Simulation summary

- orthorhombic Br$_{2}$Tl (#52): r2SCAN+rVV10 shifted to the HSE06 gap refractive index at long wavelengths 2.12, electronic permittivity 4.51, refractive index at 589 nm 2.29, birefringence at long wavelengths 0.013, birefringence at 589 nm 0.017, onset of direct absorption at 1 per μm 2.67 eV
- hexagonal AuBaSb (#194): r2SCAN+rVV10 reflectance (450 nm) 40 %, reflectance (550 nm) 50 %, reflectance (633 nm) 51 %, reflectance (650 nm) 50 %
- trigonal Ni$_{2}$S$_{3}$Sn (#164): DFT-r2SCAN volume 17.4 Å³/atom
- rhombohedral I$_{8}$In$_{3}$SnTl$_{3}$ (#166): r2SCAN+rVV10 electrons per atom (filled shells, Tl 6s) 2.0, band centre from the valence band top (filled shells, Tl 6s) -4.76 eV, electrons per atom (filled shells, Tl 6p) 1.0, electrons per atom (filled shells, In 5s) 1.9, band centre from the valence band top (filled shells, In 5s) -3.01 eV, electrons per atom (filled shells, In 5p) 1.0
- monoclinic BaCuF$_{7}$Ni (#5): r2SCAN+U elastic constant (C46) 1.0 GPa
- tetragonal TaW$_{4}$ (#87): DFT-r2SCAN field gradient Vzz (Ta) -3.00 ×10²¹ V/m², field gradient's asymmetry (Ta) 0.00, quadrupole coupling size (Ta) 230 MHz, highest NQR line (Ta) 49.2 MHz, field gradient Vzz (W) -2.68 ×10²¹ V/m², field gradient's asymmetry (W) 0.42
- tetragonal Cl$_{3}$KMn (#127): DFT-HSE06 sizes of the largest moments within atomic spheres (Mn) 4.48 μB; vs observed: Cl3KMn (orthorhombic, Pnma): ordered moment = 3.78 μB (for Mn, 1.4 K)
- C8H6Br2HgN4 (P21/c): r2SCAN+rVV10 energy above hull 273 meV/atom, cohesive energy 4.71 eV/atom, density 3.20 g/cm³, formation energy with spin-orbit coupling -0.012 eV/atom
- monoclinic Cl$_{8}$CuFe$_{2}$ (#12): r2SCAN+U+rVV10 shifted to the HSE06 gap refractive index at long wavelengths 1.90, electronic permittivity 3.60, refractive index at 589 nm 1.98, birefringence at long wavelengths 0.187, birefringence at 589 nm 0.244, onset of direct absorption at 1 per μm 2.77 eV
- orthorhombic AlGe$_{3}$Mo$_{12}$ (#47): DFT-r2SCAN electrons per atom (filled shells, Mo 4d) 5.3, band centre from the Fermi level (filled shells, Mo 4d) -2.98 eV, electrons per atom (filled shells, Al 3p) 2.2, band centre from the Fermi level (filled shells, Al 3p) -3.40 eV, electrons per atom (filled shells, Ge 4s) 1.2, band centre from the Fermi level (filled shells, Ge 4s) -10.32 eV
- orthorhombic BaCaMg$_{6}$ (#38): DFT-r2SCAN states at the Fermi level per eV per atom of its element (Ba 5d) 1.41, states at the Fermi level per eV per atom of its element (Ca 3d) 0.72
- tetragonal CaP$_{2}$Pt$_{4}$ (#136): DFT-r2SCAN absorption of a small sphere in water (400 to 700 nm) 20 μm²/μm³, absorption of a small sphere in water (700 to 1350 nm) 5.4 μm²/μm³
- orthorhombic AlCu$_{4}$Mn (#65): DFT-r2SCAN energy of formation -0.15 eV/atom
- tetragonal F$_{6}$NaRbZn$_{2}$ (#123): DFT-r2SCAN volume 13.2 Å³/atom
- tetragonal CaF$_{2}$ (#136): DFT-r2SCAN bulk over shear modulus 3.09, longitudinal sound speed 6.11 km/s, transverse sound speed 2.90 km/s, mean sound speed 3.27 km/s, Debye temperature 387 K, minimum lattice thermal conductivity 1.1 W/(m K); vs observed: CaF2 (fluorite, Fm-3m): longitudinal speed of sound = 6.655 km/s (298 K, Hill average of single-crystal constants, pulse ultrasonic), transverse speed of sound = 3.66 km/s (polycrystal), Debye temperature = 470 K
- 12R-I$_{2}$Pb: r2SCAN+rVV10 mean Bader basin volume (Pb) 26.8 Å³, mean Bader basin volume (I) 49.8 Å³
- tetragonal Bi$_{2}$Ni$_{2}$Pr (#129): DFT-r2SCAN reflectance (450 nm) 42 %, reflectance (550 nm) 52 %, reflectance (633 nm) 54 %, reflectance (650 nm) 55 %
- cubic AgMnO$_{3}$ (#204): r2SCAN+U permittivity at 633 nm (ε1) 5.9, permittivity at 633 nm (ε2) 5.6
- monoclinic Ga$_{2}$Mg$_{8}$Sn (#12), 119Sn Mössbauer effect: DFT-r2SCAN isomer shift against CaSnO3 or SnO2 (Sn) 2.00 mm/s, quadrupole splitting (Sn) -0.43 mm/s, field gradient Vzz (Sn) 5.04 ×10²¹ V/m², field gradient's asymmetry (Sn) 0.33
- ZnSn2O5 (Cmcm): DFT-r2SCAN electron mass (along c) 0.24 m_e, electron mass (along a) 0.26 m_e, electron mass (along b) 0.26 m_e
- monoclinic Ag$_{3}$S$_{2}$SbSe$_{2}$ (#5): r2SCAN+rVV10 mean electron mass 0.20 m_e
- tetragonal Ba$_{2}$P$_{3}$Pd$_{7}$Sc (#119): DFT-r2SCAN colour CIELAB (L*) 74, colour CIELAB (a*) 2, colour CIELAB (b*) 5, colour CIELAB (C*) 5
- EuGdAl3O7 (P21): DFT-r2SCAN distance to the next valence band of its spin 0.00 eV
- URhSn (P-62m): DFT-r2SCAN volume 21.4 Å³/atom
- triclinic Cl$_{8}$InPuSn$_{2}$ (#2): r2SCAN+rVV10 sizes of spin moments (with spin-orbit coupling, Pu) 4.55 μB, net spin moment (with spin-orbit coupling) 4.85 μB per formula unit
- La6NiPt2 (P21/c): DFT-r2SCAN resistivity times mean free path along worst axis 36.7 ×10⁻¹⁶ Ω m², spin polarisation of current -7 %
- orthorhombic Cs$_{2}$Li$_{2}$Te$_{4}$Zr (#21): r2SCAN+rVV10 nearest neighbours (Zr–Te) 2.74 Å, nearest neighbours (Li–Te) 2.81 Å, nearest neighbours (Cs–Te) 3.97 Å
- cubic Li$_{3}$N$_{3}$Np (#221): DFT-r2SCAN energy above hull 0.0 meV/atom, cohesive energy 4.43 eV/atom, density 6.20 g/cm³, formation energy with spin-orbit coupling -1.106 eV/atom
- Sr6AlIr2O12 (C2/m): DFT-r2SCAN bulk over shear modulus 1.86, longitudinal sound speed 6.03 km/s, transverse sound speed 3.38 km/s, mean sound speed 3.76 km/s, Debye temperature 471 K, minimum lattice thermal conductivity 1.3 W/(m K)
- tetragonal Hg$_{4}$S$_{2}$SeTe (#121): r2SCAN+rVV10 sunlight absorbed by an opaque piece 70 %, daylight through a 10 nm film 47 %, width of hyperbolic range 0.00 eV, mean interband ε2 from 800 to 2500 nm 4.1
- rhombohedral BMnO$_{3}$ (#148): r2SCAN+U gap slope with pressure -20.4 meV/GPa, theoretical gap slope with log volume 3.16 eV, theoretical least direct gap slope with log volume 3.31 eV, log moment slope with log volume 0.17, hydrostatic bulk modulus 155 GPa
- orthorhombic AgO$_{4}$Re (#31): r2SCAN shifted to the HSE06 gap refractive index at 589 nm (along a) 2.16, refractive index at 589 nm (along b) 2.12, refractive index at 589 nm (along c) 2.08